crystal; symmetry; case; functional; result
Zn₂GeSe₄; #121; 600 K; r²SCAN; "lattice thermal conductivity (kL) 3.2 W/mK; phonon thermal conductivity of the isotopically pure crystal 3.2 W/mK; lattice thermal conductivity at a grain size of 100 nm 2.1 W/mK; lattice contribution to the thermal diffusivity 1.9 mm²/s; isochoric volumetric heat capacity 1.66 MJ/(m³ K); heat-capacity-weighted phonon–phonon linewidth in per cent of frequency 2.4"
Ca₂SnS₄; #62; 600 K; r2SCAN+rVV10; "a-axis phonon thermal conductivity κph 1.3 W/mK; LTC along the b-axis 1.9 W/mK; lattice thermal conductivity along the c axis 2.1 W/mK"
SrCaGe; #62; 300 K; r²SCAN; "lattice thermal conductivity (kL) 1.8 W/mK; phonon thermal conductivity of the isotopically pure crystal 1.9 W/mK; lattice thermal conductivity at a grain size of 100 nm 1.4 W/mK; lattice contribution to the thermal diffusivity 1.4 mm²/s; isochoric volumetric heat capacity 1.31 MJ/(m³ K); heat-capacity-weighted phonon–phonon linewidth in per cent of frequency 1.5"
BeP₂; #14; 300 K; r²SCAN; "lattice thermal conductivity (kL) 84 W/mK; phonon thermal conductivity of the isotopically pure crystal 84 W/mK; lattice thermal conductivity at a grain size of 100 nm 20 W/mK; lattice contribution to the thermal diffusivity 45 mm²/s; isochoric volumetric heat capacity 1.87 MJ/(m³ K); heat-capacity-weighted phonon–phonon linewidth in per cent of frequency 0.25"